Calculated properties

hybrid DFT (HSE06) gives GdLuGaAlO6 (I4_1/a, tetragonal) a static dielectric constant of 14.2.

DFT (r2SCAN) predicts that BaTa2O6 (P-31m, trigonal) has a static dielectric constant of 15.4. In the lab, BaTa2O6 (phase not stated) shows a static permittivity of 22 (film).